| Compound | Symmetry | Method | Result |
|---|---|---|---|
| AlScN2 | C2/m | DFT-r2SCAN | wavenumber of the lowest-lying optical phonon at the Brillouin zone centre (negative if imaginary) 179.9 1/cm |
| WRu2Ir | P4/mmm | BEEF-vdW | wavenumber of the lowest-lying optical phonon at the Brillouin zone centre (negative if imaginary) 89.96 1/cm |
| CsYO2 | R-3m | DFT-r2SCAN | wavenumber of the lowest-lying optical phonon at the Brillouin zone centre (negative if imaginary) 56.31 1/cm; lattice thermal conductivity at 300 K, averaged over x, y and z 6.736 W/m·K; in-plane (⊥ c) lattice thermal conductivity at 300 K 7.874 W/m·K; κL along the c axis at 300 K 4.460 W/m·K; Tr(κL)/3 at 300 K with zero isotopic mass variance 6.738 W/m·K |
| Ag2POF5 | Imm2 | DFT-r2SCAN | wavenumber of the lowest-lying optical phonon at the Brillouin zone centre (negative if imaginary) -53.19 1/cm |